formula & space group & functional & N(E) within ~0.2 eV of E$_{F}$ [states/eV per atom] \\
\hline
WGeO4 & Cmmm & DFT (PBE) & 0.280 \\